DFT results

Task: estimate the hybrid DFT (HSE06) result for InGa3Al2As2Sb4 (P1) (P1 order with 36% unlike pairs).
Answer: energy per atom referenced to the P1-ordered phase with 50% unlike pairs 6.688 meV atom⁻¹

Q: What does DFT (r2SCAN) give for Fe4As3PSe4 (P-1) (P-1 order with 40% unlike pairs)?
A: The energy per atom referenced to the P1-ordered phase with 50% unlike pairs is -0.858 meV atom⁻¹.

Q: What does PET-OMAD-S (machine-learned potential) give for ZnGa2SeTe3 (P1) (P1 order with 42% unlike pairs)?
A: The energy per atom referenced to the P1-ordered phase with 50% unlike pairs is 3.431 meV atom⁻¹.